Calculated properties

| formula | symmetry | method | low-frequency dielectric constant |
|---|---|---|---|
| ScTe₂O₅Cl | P1̄ | r²SCAN+rVV10 | 17.8 |